DFT results

An As-for-Se substitution in ordered SrSe0.8Te0.2 (I4/m, #87) (1 in 16) was studied in DD-r2SCANH (remark: doubtful), where its calculated maximum bandgap in the neighbourhood of the Fermi energy equals 1.755 eV. La3Al4GaSnO14 (C2) was studied in MACE-MPA-0 (machine-learned potential), where its V/N equals 13.2 Å^3/atom. Na4AgCl5 (C2/m, #12) was studied in r2SCAN, where its calculated maximum bandgap in the neighbourhood of the Fermi energy equals 3.635 eV and its calculated E_gap (HOMO-LUMO) equals 3.635 eV. A Mo-for-Rh substitution in L12 VRh3 (1 in 24) was studied in r2SCAN, where its cell parameter a equals 3.781 Å, its average nearest-neighbor distance at the 12-coordinate dopant site equals 2.681 Å and its change in average atomic volume equals 0.559 %.